{"compound": "skippenite (Bi2Se2Te)", "space_group": "R-3m", "system": "S substituting for Se, 1 in 14", "method": "HSE06+D3(BJ)", "energy of substitution [eV]": 0.01}
{"compound": "triclinic Ir4SnP11", "space_group": "P1", "system": "far pair", "method": "PET-OMAD-S (machine-learned potential)", "defect pairing energy (negative when pairing is favourable) [eV]": -0.256}
{"compound": "InGa5Sb6", "space_group": "P2", "system": "Sn substituting for Sb (next to 3 Ga and 1 In), 1 in 12", "method": "r2SCAN+D3(BJ)", "remark": "doubtful", "energy of substitution [eV]": 0.69}
{"compound": "tetragonal CrFe2Rh(100) slab", "space_group": "I4/mmm", "system": "7.2 Å film", "method": "DFT (PBEsol)", "remark": "doubtful", "density of states within about 0.2 eV of the Fermi energy [states/eV per atom]": 1.193, "spin polarization near the Fermi level [%]": -26.38, "largest single-site spin moment (m_max) [Bohr magnetons]": 3.048}
{"compound": "triclinic TiVSn2Se8", "space_group": "P1", "system": "As_{Se} center (site 6 of 8), 1 in 16", "method": "rVV10", "density of states within about 0.4 eV of the Fermi energy [states/eV per atom]": 0.444, "spin polarization near the Fermi level [%]": 17.78, "net μ_spin per cell [Bohr magnetons]": 1.446, "largest single-site spin moment (m_max) [Bohr magnetons]": 1.108}
{"compound": "K2LaReN4", "space_group": "I-4", "system": "(100) surface, 6.1 Å film", "method": "r2SCAN+SOC", "remark": "doubtful: it includes the strain energy of another functional's geometry", "surface formation energy [J m-2]": 0.19}
{"compound": "Ti4VN4", "space_group": "I4/m", "system": "(001) surface, 4.2 Å film", "method": "SevenNet-l3i5 (machine-learned potential)", "surface formation energy [J m-2]": 1.56}
{"compound": "CeO", "space_group": "Fm-3m", "system": "(001) surface, 12.3 Å film", "method": "DFT-LDA", "density of states within about 0.2 eV of the Fermi energy [states/eV per atom]": 2.491}
{"compound": "monoclinic TaMo2S3Se3", "space_group": "Cm", "system": "2D sheet, 1 layer", "method": "HSE06+D3(BJ)", "remark": "doubtful", "electron work function [eV]": 5.76}
{"compound": "monoclinic Y2SnTe4(001) slab", "space_group": "C2/m", "system": "20.3 Å film", "method": "GAM", "remark": "doubtful: it includes the strain energy of another functional's geometry", "surface formation energy [J m-2]": 0.68}
{"compound": "orthorhombic Cs2LiSb(010) slab", "space_group": "Cmcm", "system": "21.8 Å film", "method": "DFT (PBEsol)", "surface formation energy [J m-2]": 0.43}
{"compound": "PdNiGeSi", "space_group": "Pmn21", "system": "(100) surface, 5.0 Å film", "method": "r2SCAN meta-GGA", "electron work function [eV]": 4.52}
{"compound": "cubic ZnO2 (zinc peroxide)", "space_group": "Pa-3", "system": "As_{Zn} center, 1 in 16", "method": "LC-ωPBE", "remark": "doubtful", "net μ_spin per cell [Bohr magnetons]": 0.250, "largest single-site spin moment (m_max) [Bohr magnetons]": 0.032}
{"compound": "monoclinic ZrVSe4", "space_group": "P2/m", "method": "rVV10", "calculated electronic band gap [eV]": 0.00}
{"compound": "orthorhombic Mg3V2O8 (magnesium orthovanadate)", "space_group": "Cmce", "system": "Nb_{V} center, 1 in 4", "method": "GW (G0W0 from r2SCAN)", "calculated maximum gap around the Fermi energy [eV]": 6.074, "calculated energy separation between the highest filled and lowest empty states [eV]": 6.074, "experimental value": "undoped Mg3V2O8 (Cmce): optical gap = 3.85 eV (fundamental absorption boundary, optical absorption)"}
{"compound": "cubic Mg2NiAg(110) slab", "space_group": "Fm-3m", "system": "4.5 Å film", "method": "r2SCAN meta-GGA", "electron work function [eV]": 3.60}